Bi2Te2ClI [P3m1] | PET-OMAD-S+D3(BJ) (machine-learned potential) | bulk modulus 29 GPa
HfSiC2 [R3m] | SevenNet-l3i5 (machine-learned potential) (remark: doubtful: the cell is unstable against strain in DFT) | bulk modulus 166 GPa
Ba2AlTaO6 [Fm-3m] | r2SCAN+rVV10 | bulk modulus 183 GPa
TiTaRu2 [Fm-3m] | DFT (PBE) | bulk modulus 235 GPa
PdNiGeSi [Pmn2_1] | PET-OMat-S (machine-learned potential) | bulk modulus 135 GPa
Ge3Si3N8 [R3] | PET-OMAD-S (machine-learned potential) | bulk modulus 223 GPa
AgLiTa2O6 [Cmmm] | SevenNet-0 (machine-learned potential) | bulk modulus 154 GPa
Cu3Au-type PtCu3 | DFT (PBE) | bulk modulus 168 GPa
Li2Ag4PtNi [R-3m] | PET-OMat-S (machine-learned potential) | bulk modulus 88 GPa
PdPtCo2O4 [C2/m] | PET-OMat-S (machine-learned potential) | bulk modulus 188 GPa
NiO [R-3m] | PBE+U | bulk modulus 197 GPa [measured: bulk modulus 173.3 GPa (trigonal, single crystal, 296 K, adiabatic, Hill average, ultrasonic pulse)]
Hf2Zr4C3N3 [Cm] | MACE-MPA-0 (machine-learned potential) | bulk modulus 268 GPa